Simulation summary

tetragonal hafnium germanate (I4$_1$/amd)
functional: DFT-PBEsol
bulk modulus B$_0$: 213 GPa
measured: HfGeO4 (I41/a): bulk modulus 242 GPa

orthorhombic HfZrLiCuSn$_4$ (Pmm2)
functional: AM05
density of states N(E) averaged over approximately E$_F$ ± 0.2 eV: 0.478 states/eV per atom

orthorhombic Nb$_3$Ru$_5$Ni$_4$ (Pmmm), biaxially strained by -1% in the (100) plane
functional: DFT-PBEsol
atomic volume: 13.1 A^3/atom

trigonal Cs$_2$NaTa$_3$O$_9$ (P$\bar{3}$m1)
functional: MACE-MPA-0 (machine-learned potential)
atomic volume: 13.7 A^3/atom